Compound  Symmetry  Case  Method  Result
NbTa3C2  C2/m  -  rev-vdW-DF2  calculated band gap 0.00 eV
Th3P4-type Zr$_3$N$_4$  -  -  r2SCAN  formation energy -1.80 eV per atom
Fe$_7$Mn$_3$PdNi$_3$  P4mm  -  PET-OMat-S (machine-learned potential)  volume 11.3 Å³ per atom
In5GaN5As  Cm  -  optPBE-vdW  density of states within about 0.4 eV of the Fermi level 0.072 states/eV per atom
cyclododecasulfur (S)  -  under biaxial strain of +0.8% in the (010) plane  GW (G₀W₀@r2SCAN)  calculated smallest direct gap 3.878 eV
Cs$_2$ZnSi  Cmcm  under biaxial strain of -1% in the (001) plane  r2SCAN  volume 37.7 Å³ per atom
Ta$_7$In  Cmmm  pressurized to 9 GPa  LAK  density of states within about 0.2 eV of the Fermi level 0.717 states/eV per atom
Ga2Al3NP4  R3m  -  r2SCAN  volume 18.2 Å³ per atom